Ir<sub>2</sub>CoSi (Cmcm)
functional: r2SCAN
mean Bader charge (Ir): -0.94 e
mean Bader charge (Co): 0.49 e
mean Bader charge (Si): 1.39 e

Mg14HfBi (P-6m2)
functional: r2SCAN
mean Bader charge (Mg): 0.62 e
mean Bader charge (Hf): -5.87 e
mean Bader charge (Bi): -2.59 e

Cu<sub>13</sub>Fe<sub>2</sub>Ge<sub>2</sub>S<sub>16</sub> (P-43m)
functional: r2SCAN
mean Bader charge (Cu): 0.60 e
mean Bader charge (Fe): 1.16 e
mean Bader charge (Ge): 1.34 e
mean Bader charge (S): -0.80 e

YScN<sub>2</sub> (R-3m)
functional: r2SCAN
mean Bader charge (Y): 1.94 e
mean Bader charge (Sc): 1.90 e
mean Bader charge (N): -1.92 e

Sc<sub>5</sub>Rh<sub>6</sub>In (Immm)
functional: r2SCAN
mean Bader charge (Sc): 1.58 e
mean Bader charge (Rh): -1.38 e
mean Bader charge (In): 0.37 e

AgZn<sub>2</sub>InTe<sub>4</sub> (I-42m)
functional: r²SCAN+rVV10
mean Bader charge (Ag): 0.12 e
mean Bader charge (Zn): 0.60 e
mean Bader charge (In): 0.83 e
mean Bader charge (Te): -0.54 e

V<sub>2</sub>W<sub>2</sub>Al (C2/m)
functional: r2SCAN
mean Bader charge (V): 0.52 e
mean Bader charge (W): -0.72 e
mean Bader charge (Al): 0.41 e

MnAu2Zn (P4/mmm)
functional: r2SCAN
mean Bader charge (Mn): 0.99 e
mean Bader charge (Au): -0.79 e
mean Bader charge (Zn): 0.58 e

Zr3PS3 (I4132)
functional: r2SCAN
mean Bader charge (Zr): 1.89 e
mean Bader charge (P): -1.94 e
mean Bader charge (S): -1.24 e

Yb(OH)3 (R-3)
functional: r2SCAN
mean Bader charge (Yb): 2.23 e
mean Bader charge (O): -1.35 e
mean Bader charge (H): 0.60 e

Rb4Sc3USe8 (R-3m)
functional: r²SCAN+rVV10
mean Bader charge (Rb): 0.78 e
mean Bader charge (Sc): 1.81 e
mean Bader charge (U): 1.87 e
mean Bader charge (Se): -1.30 e

C6H4ClN3O5 (P21/c)
functional: r²SCAN+rVV10
mean Bader charge (C): 0.53 e
mean Bader charge (H): 0.10 e
mean Bader charge (O): -0.60 e
mean Bader charge (N): -0.15 e
mean Bader charge (Cl): -0.17 e

Sr2PdAmO6 (P21/c)
functional: r2SCAN
mean Bader charge (Sr): 1.62 e
mean Bader charge (Pd): 1.47 e
mean Bader charge (Am): 2.27 e
mean Bader charge (O): -1.17 e

Ba<sub>3</sub>PdO (C2/c)
functional: r²SCAN+rVV10
mean Bader charge (Ba): 1.10 e
mean Bader charge (Pd): -1.82 e
mean Bader charge (O): -1.49 e

AgHg2InS4 (Cm)
functional: r²SCAN+rVV10
mean Bader charge (Ag): 0.43 e
mean Bader charge (Hg): 0.58 e
mean Bader charge (In): 1.34 e
mean Bader charge (S): -0.73 e

Sc2Zr2Co3 (I213)
functional: r2SCAN
mean Bader charge (Sc): 1.34 e
mean Bader charge (Zr): 1.26 e
mean Bader charge (Co): -1.73 e